Computed values

With r2SCAN, we obtain for monoclinic Cs$_{2}$NaAuS$_{2}$ (C2/m) a ΔE$_{f}$ of -1.0 eV per atom.
Calculations on orthorhombic Mg$_{3}$Zn (Cmcm) with r2SCAN yield a ΔE$_{f}$ of -0.1 eV per atom.
Calculations on orthorhombic ScCu$_{4}$Ga (Cmmm) with r2SCAN yield a ΔE$_{f}$ of -0.3 eV per atom.
With r2SCAN+rVV10, we obtain for orthorhombic BaAu$_{2}$GeSe$_{4}$ (I222) a ΔE$_{f}$ of -0.8 eV per atom.
With r2SCAN, we obtain for rhombohedral Li$_{5}$P$_{2}$ (R$\bar{3}$m) a ΔE$_{f}$ of -0.7 eV per atom.
With r2SCAN+rVV10, we obtain for α-GaGeTe a ΔE$_{f}$ of -0.3 eV per atom.
With optB86b-vdW, we obtain for tetragonal AgBrF (P4/mmm) a ΔE$_{f}$ of -0.7 eV per atom.
Calculations on monoclinic ZrTe$_{2}$Br$_{2}$ (C2/m) with r2SCAN+rVV10 yield a ΔE$_{f}$ of -1.1 eV per atom.
Calculations on tetragonal Li$_{2}$Mg$_{2}$HgCd$_{5}$ (P4/mmm) with r2SCAN yield a ΔE$_{f}$ of -0.2 eV per atom.
Calculations on monoclinic Nb$_{2}$WHTe$_{6}$ (Cm) with r2SCAN yield a ΔE$_{f}$ of -0.4 eV per atom.
Calculations on WTeO5 (P21) with r2SCAN+rVV10 yield a ΔE$_{f}$ of -1.8 eV per atom.
Calculations on hexagonal ZrNbTe$_{2}$ (P$\bar{6}$m2) with r2SCAN+rVV10 yield a ΔE$_{f}$ of -0.6 eV per atom.